According to r2SCAN meta-GGA, MoPd4Pt (P2/m, no. 10) has a volume of 15.0 Å³/atom.

According to r2SCAN meta-GGA, ordered Hf1.5Zr0.5Si (Fmm2, no. 42) (remark: metallic, and in good metals electrons carry most of the heat) has a Pugh's ratio B/G of 1.36, a P-wave velocity VP of 5.32 km/s, a transverse sound velocity of 3.24 km/s, a mean sound velocity vm of 3.58 km/s, a Debye temp. of 401 K and a lower limit of lattice thermal conductivity of 0.93 W/(m K).

At the r2SCAN meta-GGA level, Cu2NbPd5 (I4/mmm, no. 139) shows an incompressibility of 191 GPa.

At the r2SCAN meta-GGA level, La2O7Si2 (P1, no. 1) shows a stiffness matrix element C11 of 258 GPa, a stiffness matrix element C12 of 81.8 GPa, a stiffness matrix element C13 of 78.1 GPa, a stiffness matrix element C22 of 200 GPa, a stiffness matrix element C23 of 90.7 GPa and a stiffness matrix element C33 of 199 GPa.